Q: What does non-SCC DFTB (tight binding) give for 2H-SiC (space group P63mc)?
A: The ΔE (vs. R3m phase) is 12.11 meV per atom.